* the gas-phase oxidative addition Ru(tmm)(CO)2 + CH3CH2I → Ru(C2H5)(tmm)I(CO)2, tmm: trimethylenemethane: r2SCAN-D4//ωB97X-D3(BJ) (remark: the same calculation in ωB97M-V missed its lab check on activation energies; backside and radical paths weren't searched) ΔH‡ (298 K, singlet path, vs. separated reactants) 42.4 kJ/mol
* gaseous MoOClI⁻, doublet, anion of: chloroiodooxomolybdenum: r2SCAN-D4//ωB97X-D3(BJ) relative electronic energy of the quartet state (doublet = 0) 0.06 eV
* CuAu-ordered GaAlAs2 [P-4m2], interstitial Ti, an ordered alloy: r²SCAN dNN(Ti–Ga) at q = +2 2.64 Å, dNN(Ti–Ga) at q = +1 2.59 Å
* the Si adatom on Si-terminated MnP-type NiSi(101), top atoms shifted to the lowest form found in the cut's own cell: r²SCAN (remark: this method missed its lab check on pure metals' adatoms; a lower path may exist; this form of the face wouldn't be stable in equilibrium) hopping barrier across [010] 0.82 eV
* atomic Ru adsorbed on Ru(0001) precovered with 5.9 CO per nm², supercell area of 1.02 nm²: RPBE//rev-vdW-DF2 (remark: the same calculation in rev-vdW-DF2 missed its lab check on clean surfaces) ΔE_form vs. Ru(s) 1.63 eV, E_ads − E_ads(clean surface), positive if weaker 0.40 eV
* Ru_i in a-SiCN:H ([H] = 39 at.%), averaged over the lowest-energy site in each cell: DD-PBE0 on r2SCAN geometries (remark: not checked against measurements; the glass is a bond-switching model) E(2+/+) - E_VBM 1.74 eV, E(+/0) - E_VBM 2.28 eV, E(0/-) - E_VBM 3.82 eV
* amorphous HfO2 with 6.7 OH per nm², F atom (bonded to W, and to Hf of the surface) of intact adsorbed WF6, coverage 0.84 per nm²: HSE06 ΔSCF on r2SCAN+rVV10 geometries (remark: its lab check passed, but had no case like this; one small patch, and a learned potential made the glass; partly dissociated, with a bond stretched by over 18%; a bond of the surface opens) F 1s core ionization energy (relative to the vacuum level of the surface with no adsorbate, calibrated using one experimental peak) 689.36 eV
* NbAl₃ (niobium trialuminide) [I4/mmm], (213)-oriented surface, outer planes as cut: Nb/Al/Al/Al at depths of 0.0/0.4/0.7/1.1 Å, axes: 3.8 × 3.8 × 8.6 Å: optB88-vdW//rev-vdW-DF2 (remark: not checked against measurements) γ_surf (at mid-range chemical potentials) 2.45 J m⁻²
* silicon-I, Au at an interstitial site (Auᵢ), charge state +1, free-carrier scattering neglected: HSE06 (partly with r2SCAN force constants) + T-matrix and Boltzmann transport (remark: the same calculation in r2SCAN missed its lab check on dopants that give free carriers; from a small supercell, whose images affect the defect strongly; rough, as an atom is too loosely held to be harmonic) defect density required to reduce the lattice thermal conductivity by 10% at 300 K 1.3e+18 cm^-3, defect density required to reduce the lattice thermal conductivity by 50% at 300 K 3e+19 cm^-3
* amorphous phase of In-Ga-Zn-O with 5:1:6 cation stoichiometry, O atom (bonded to 2 In and 2 Zn at 2.10 to 2.24 Å), no defects, quench #2: r2SCAN with semicore states (remark: such values missed their lab check; a learned potential made the glass) C_Q(¹⁷O) 2.03 MHz
* the reaction RuCl2(CO)3* + SiCl3* → RuCl(CO)3* + SiCl4* on Ru/Si-terminated CsCl-type RuSi(110): RPBE//rev-vdW-DF2 (remark: this method puts whole depositions too far uphill) ΔE_rxn (species adsorbed separately) 0.37 eV
* disordered RuO2 layer on Ru(0001), with 3.8 OH per nm² (a model of ruthenium's native oxide), reaction Hf(NMe2)4 → C8H23HfN4* + H* (by C-H scission; Hf(NMe2)4 = tetrakis(dimethylamido)hafnium) at a full inhibitor layer of acetic acid (bound by AcOH + OH* → C2H3O2* + H2O; 3.8 per nm²), 1.57 nm² cell, gas at 10 Pa: transition-state theory on rev-vdW-DF2//r2SCAN+rVV10 (remark: not checked against measurements; its electronic state is in doubt; one patch of a glass that a learned potential made; with estimated vibrations) log k (base 10, k in s⁻¹) for the surface reaction from the adsorbed state at 250 °C 1.0